First-principles data

| Crystal | Case | Method | Remark | Result |
|---|---|---|---|---|
| polar o-phase (Pca21) Hf0.5Zr0.5O2 (111) layer between two grounded Ir (111) contacts | 6 cation planes thick, ordered alloy, fcc Ir strained to fit the film, abrupt single-domain model, polarization counted from cubic fluorite, with 1/2 F added for each outermost cation at its top interface, polarized toward the top interface | TASK on r²SCAN+rVV10 geometries | not checked against measurements | E_z in the film (+z along the out-of-plane polarization) 2.1 MV/cm |
| SiH3* on Si-terminated IrSi(011) (b < a < c) at a preadsorbed Si coverage of 7.6 nm⁻² | 1.57 nm² cell | rev-vdW-DF2 | - | minimum Si-Si bond length between adsorbate and surface 2.35 Å; longest Si–H bond in the adsorbed species 1.50 Å |
| SiO2/4H-SiC structure with polar interfaces | C atom (bonded to 1 N at 1.58 Å and 3 Si at 1.90 to 2.04 Å; bonded to the added N; 1.3 Å into the 4H-SiC from the interface at the Si face (0001) of 4H-SiC) at a Si dangling bond (backed by three C) with N in place of the Si (charge 0; 1.1 Å into the 4H-SiC from the interface at the Si face (0001) of 4H-SiC) in a stack | PBEsol ΔSCF on HSE06 geometries | atoms' shifts narrowly missed their lab check; one small model of the interface | C 1s binding energy minus its average over interior sites of the 4H-SiC without the defect 1.43 eV; initial-state C 1s CLS vs. the mean line of the defect-free 4H-SiC interior 1.52 eV; final-state shift ΔE_final(C 1s) vs. the mean line inside defect-free 4H-SiC -0.09 eV |
| Ta(NMe2)5 adsorbed on fluorinated β-Ga2O3(010), with 2.9 terminal F and 8.7 bridging F per nm² | coverage 0.73 per nm², intact | ωB97M-V//r²SCAN+rVV10 | not checked against measurements; partly dissociated, with a bond stretched by over 18%; the surface is metastable, as it has a lower form; a bond of the surface opens | E_ad (negative values indicate attraction to the surface) -3.00 eV |